Simulation summary

r²SCAN predicts that glassy Nb$_{0.78}$La$_{0.22}$O$_{2.28}$ (remark: a learned potential made the glass) has a DC dielectric constant of 26.3.